{"formula": "La8InAl2", "sg": "Immm", "xc": "DFT (r2SCAN)", "formation energy from the elements [eV/atom]": -0.26}
{"formula": "MgCuGa", "sg": "P-62m", "xc": "DFT (r2SCAN)", "formation energy from the elements [eV/atom]": -0.17}
{"formula": "C14H14Cl2N2OZn", "sg": "P-1", "xc": "r²SCAN+rVV10", "formation energy from the elements [eV/atom]": -0.21}
{"formula": "Y3BiSb2", "sg": "P-3m1", "xc": "r²SCAN+rVV10", "formation energy from the elements [eV/atom]": -1.32}
{"formula": "CmZnAsO", "sg": "P4/nmm", "xc": "DFT (r2SCAN)", "formation energy from the elements [eV/atom]": -1.92}
{"formula": "Ca2RuN2", "sg": "C2/m", "xc": "DFT (r2SCAN)", "formation energy from the elements [eV/atom]": -0.73}
{"formula": "Y2RhGa2", "sg": "C2/m", "xc": "DFT (r2SCAN)", "formation energy from the elements [eV/atom]": -0.85}
{"formula": "YCoIn4", "sg": "Cmcm", "xc": "DFT (r2SCAN)", "formation energy from the elements [eV/atom]": -0.28}
{"formula": "ZrPd9Al2", "sg": "P4/mmm", "xc": "DFT (r2SCAN)", "formation energy from the elements [eV/atom]": -0.70}
{"formula": "LiTlMnBr6", "sg": "P312", "xc": "r²SCAN+U+rVV10", "formation energy from the elements [eV/atom]": -1.01}
{"formula": "LaGdN2", "sg": "R-3m", "xc": "DFT (r2SCAN)", "formation energy from the elements [eV/atom]": -1.62}
{"formula": "K3PuV2O8", "sg": "P-3m1", "xc": "DFT (r2SCAN)", "formation energy from the elements [eV/atom]": -2.71}
{"formula": "Yb2Ni12P7", "sg": "P-6", "xc": "DFT (r2SCAN)", "formation energy from the elements [eV/atom]": -0.78}
{"formula": "Sr3MgMn2O7", "sg": "Pmm2", "xc": "r²SCAN+U", "formation energy from the elements [eV/atom]": -2.69}
{"formula": "KCaRhH6", "sg": "F-43m", "xc": "DFT (r2SCAN)", "formation energy from the elements [eV/atom]": -0.53}
{"formula": "Pd4Pt4Al", "sg": "I4/mmm", "xc": "DFT (r2SCAN)", "formation energy from the elements [eV/atom]": -0.32}
{"formula": "CuGaCrO4", "sg": "C2221", "xc": "r²SCAN+U", "formation energy from the elements [eV/atom]": -1.84}
{"formula": "K2ZrI2Cl4", "sg": "I4/mmm", "xc": "r²SCAN+rVV10", "formation energy from the elements [eV/atom]": -1.97}
{"formula": "Ba4Au3S", "sg": "Pm", "xc": "DFT (r2SCAN)", "formation energy from the elements [eV/atom]": -1.10}
{"formula": "VCr2C2", "sg": "Cmcm", "xc": "DFT (r2SCAN)", "formation energy from the elements [eV/atom]": -0.17}
{"formula": "Ca3Mg2In4", "sg": "C2/m", "xc": "DFT (r2SCAN)", "formation energy from the elements [eV/atom]": -0.46}
{"formula": "perchloroethane (C2Cl6)", "sg": "Pnma", "xc": "r²SCAN+rVV10", "formation energy from the elements [eV/atom]": -0.30}
{"formula": "Rh13Al2", "sg": "P-1", "xc": "DFT (r2SCAN)", "formation energy from the elements [eV/atom]": -0.26}
{"formula": "Sr5Rh2Ag2", "sg": "Cmce", "xc": "DFT (r2SCAN)", "formation energy from the elements [eV/atom]": -0.19}
{"formula": "Cs2MgSn", "sg": "Cmcm", "xc": "DFT (r2SCAN)", "formation energy from the elements [eV/atom]": -0.25}
{"formula": "Zr2V2Rh", "sg": "I4/mmm", "xc": "DFT (r2SCAN)", "formation energy from the elements [eV/atom]": -0.33}
{"formula": "SrNi4Ge2", "sg": "I4/mcm", "xc": "DFT (r2SCAN)", "formation energy from the elements [eV/atom]": -0.33}
{"formula": "C11H14ClNO3S", "sg": "P-1", "xc": "r²SCAN+rVV10", "formation energy from the elements [eV/atom]": -0.27}
{"formula": "Ra3Mg2Sb4", "sg": "C2/m", "xc": "r²SCAN+rVV10", "formation energy from the elements [eV/atom]": -0.99}
{"formula": "Sr2AgAs2", "sg": "C2/m", "xc": "r²SCAN+rVV10", "formation energy from the elements [eV/atom]": -0.98}
{"formula": "LaSc3Al8", "sg": "P3m1", "xc": "DFT (r2SCAN)", "formation energy from the elements [eV/atom]": -0.49}
{"formula": "Sc4MgRh5", "sg": "P4/mmm", "xc": "DFT (r2SCAN)", "formation energy from the elements [eV/atom]": -0.99}